Calculated properties

1. ferroelectric lithium tantalate in R3c, No. 161, Ag replacing Ta: r2SCAN with HSE06 band edges E_ZPL (hole capture, initial charge -3) 2.78 eV, E_rel (h⁺ capture at q = -3) 0.89 eV, average phonon energy ⟨ħω⟩ for hole trapping at a defect of charge -3 77 meV, lower-bound Huang-Rhys factor for capture of a hole by the defect with charge -3 11.6, classical hole capture barrier from the configuration coordinate diagram (initial charge -3) 1.01 eV, emission linewidth at 300 K for hole capture by the -3 charge state 0.65 eV
2. interstitial hydrogen in amorphous indium tin zinc oxide (In:Sn:Zn = 3:1:2), mean over sites: hybrid DFT (HSE06) (remark: a learned potential made the glass; probably too shallow; leaves out levels buried in the valence band, so may be too shallow) EKS(H, occupied) − EC at charge state -1 -1.68 eV
3. bare Au(111), ordered monolayer of the phosphonic acid C6H7O3P (R-PO(OH)2 → RPO3* + H2, R = phenyl): optB88-vdW on rev-vdW-DF2 geometries (remark: this kind of calculation missed its lab check; without the herringbone reconstruction) surface coverage that minimizes the energy per molecule (out of 3.43, 3.92 and 4.58) 4.58 molecules/nm²
4. BAs (F-43m) with Mg on 1.56% of the B sites (5.7×10²⁰ cm⁻³), periodic array of neutral dopants, at the undoped r2SCAN lattice, no spin-orbit coupling: LAK on r2SCAN geometries (remark: not checked against measurements; the mass is rough, as the band is strongly mixed) relative band velocity at EF (doped/undoped, with the dopant-array band-folding correction) 0.77
5. short-circuited Cr(110)/ZrO2(001)/Cr(110) capacitor with a polar Pca2_1 film, 8 cation planes thick, bcc Cr strained to fit the film, abrupt single-domain model, polarization counted from cubic fluorite: r2SCAN+rVV10 (remark: not checked against measurements) E⊥ in the film (normal to the film plane, negative if opposing P) -1.1 MV/cm
6. Ru(0001)/a-SiO2/Ru(0001) stack with 1.1 extra O atoms per nm², O atom (bonded to 1 Si at 1.57 Å and 1 La at 2.19 Å with an angle of 148°; bonded to the added La; 3.7 Å into the amorphous SiO2 from the electrode's outer plane) at La on Si's site (2.8 Å into the amorphous SiO2 from the electrode's outer plane) in a stack: r2SCAN ΔSCF (remark: atoms' shifts narrowly missed their lab check; one small model of the interface) O 1s binding energy shift with respect to the same atom without the defect -1.94 eV
7. N diffusion along the Σ19 (116)[1-10] symmetric tilt grain boundary in bcc Mo: RPBE (remark: the same calculation in r2SCAN missed its lab check) diffusion barrier of interstitial N along [1-10] 0.75 eV, diffusion barrier of interstitial N along [33-1] 2.28 eV
8. single Au adatom at a close-packed step on vicinal Ta(110): DFT-PBEsol adatom energy at the step bottom relative to the terrace -0.330 eV
9. Ge in Fd-3m, interstitial C at the perfect screw dislocation, Burgers vector 1/2⟨110⟩, line along ⟨110⟩, core structure: glide set, reconstructed with a double period, one defect per 16.1 Å of line: DFT (r2SCAN) (remark: this method missed its lab check in Si) defect–dislocation interaction energy, attraction counted as positive, Fermi energy 0.05 eV above the valence band edge 2.20 eV, defect–dislocation interaction energy, attraction counted as positive, Fermi energy 0.15 eV above the valence band edge 2.30 eV
10. MoCl5 adsorbed on GaN(0001), with OH on three in four of the top Ga atoms and H2O on the rest, coverage 0.95 per nm², reacted: split into MoOCl4 (with O from the surface, unbound) and Cl (on Ga), 1 Mo-Cl bond opened: HSE06-D3//r2SCAN+rVV10 (remark: not checked against measurements; the slab has an unscreened polarization field; the surface is metastable, as it has a lower form; other products may be lower) reactive chemisorption energy, gas-phase reference (negative = exothermic) -2.67 eV
11. Cl on O's site in amorphous In-Ga-Zn oxide (In:Ga:Zn = 3:1:1), at an O site originally bonded to In at 2.06 Å, In at 2.06 Å, In at 2.17 Å: hybrid DFT (HSE06) (remark: a learned potential made the glass; not checked against measurements; one site in one model; one of its charges may have a lower form; includes a lasting rearrangement of the glass) transition level (+/-) below Ec -0.69 eV
12. GaP (gallium phosphide), vacancy-N pair (Va_Ga–N_P), in its lowest form at each charge: hybrid DFT (HSE06) (remark: not checked against measurements) shift of the defect formation energy on -1.5% hydrostatic volume change, q = -3, Fermi level pinned at the valence band maximum -216 meV, shift of the defect formation energy on +1.5% hydrostatic volume change, q = -3, Fermi level pinned at the valence band maximum 188 meV, change in defect formation energy at -2% biaxial strain in the (001) plane, most favorable orientation, charge state -3, Fermi level at the VBM -610 meV, change in defect formation energy at +2% biaxial strain in the (001) plane, most favorable orientation, charge state -3, Fermi level at the VBM -159 meV, strain-induced shift in formation energy for the lowest-energy defect orientation, uniaxial stress along [110], -1% strain, q = -3, EF = E_VBM -287 meV, strain-induced shift in formation energy for the lowest-energy defect orientation, uniaxial stress along [110], +1% strain, q = -3, EF = E_VBM -58 meV